Computed values

As substituting for S (site 4 of 5) in ZrMo3S5Te3 (space group P3m1) (1 in 20) was studied in rVV10, where its substitutional energy equals 2.1 eV.
A Rb-for-K substitution (12-fold site) in Zn2K3F7 (space group I4/mmm) (1 in 6) was studied in r²SCAN, where its substitutional energy equals 0.1 eV.
A Pb-for-Fe substitution (site 1 of 2) in iron disilicide (space group Cmce) (1 in 8) was studied in LDA (remark: doubtful: it includes the strain energy of another functional's geometry), where its substitutional energy equals 7.0 eV.
Zr substituting for Co in D019 MoCo3 (space group P63/mmc) (1 in 18) was studied in PET-OMat-S (machine-learned potential), where its substitutional energy equals 1.5 eV.
A P-for-Ge substitution (site 1 of 6) in SnGe3Si (space group Cm) (1 in 18) was studied in HSE06 (remark: doubtful: it includes the strain energy of another functional's geometry), where its substitutional energy equals 0.7 eV.
Cd substituting for Al in Ti3AlB4 (space group Pmmm) (1 in 4) was studied in PET-MAD-S 1.6 (machine-learned potential), where its substitutional energy equals 1.2 eV.
Within GGA-PBEsol, an Al-for-Pd substitution in L12 SnPd3 (space group Pm-3m) (1 in 24) is found to have a substitutional energy of -0.5 eV.
Within vdW-DF3-opt2, a Cl-for-S substitution (site 1 of 2) in Al2Ag2S3Te (space group C2) (1 in 12) is found to have a substitutional energy of 1.4 eV.
A Zn-for-In substitution in AlGa3In4Se8 (space group P-42m) (1 in 8) was studied in r2SCAN+rVV10, where its substitutional energy equals 1.0 eV.
Within HSE06, a B-for-Te substitution in A15 Nb3Te (1 in 8) is found to have a substitutional energy of 1.7 eV.
Within optB88-vdW, a Zn-for-Si substitution in CsCl-type cobalt monosilicide (1 in 16) (remark: doubtful: it includes the strain energy of another functional's geometry) is found to have a substitutional energy of -0.4 eV.
A Mn-for-Pt substitution in Zn3AuPt2Y3 (space group P31m) (1 in 6) was studied in HSE06 (remark: doubtful: it includes the strain energy of another functional's geometry), where its substitutional energy equals 3.3 eV.
An O-for-S substitution (6-fold site) in barium hafnium sulfide (space group Cmmm) (1 in 18) was studied in HSE06, where its substitutional energy equals -2.5 eV.
Within r²SCAN, a Si-for-Sb substitution in Ag3SbTe4 (space group Pmn21) (1 in 4) is found to have a substitutional energy of -0.4 eV.
Within PET-OMat-S (machine-learned potential), Zr substituting for Hf in Hf2S (space group P-3m1) (1 in 18) is found to have a substitutional energy of -0.1 eV.
Bi substituting for Cd (site 4 of 5) in Cd5HgTe6 (space group P1) (1 in 10) was studied in LDA (remark: doubtful: it includes the strain energy of another functional's geometry), where its substitutional energy equals 2.0 eV.